We ran HSE12s on Sb substituting for Sn (next to 6 S) in Sn3PtS7Se in Cm (1 in 6) (remark: doubtful) and found that its theoretical largest spacing between adjacent energy levels near the Fermi level is 0.624 eV, its total spin magnetic moment of the cell is 0.500 μ_B and its maximum site-projected spin moment is 0.074 μ_B.
We ran DSH on S substituting for F (3-fold site) in LiSr3Be3B3O9F4 in R3m (1 in 8) (remark: doubtful: the run may have ended in a false, metastable or unconverged electronic or spin state) and found that its theoretical largest spacing between adjacent energy levels near the Fermi level is 4.770 eV, its theoretical E_gap (HOMO-LUMO) is 0.000 eV and its maximum site-projected spin moment is 0.485 μ_B.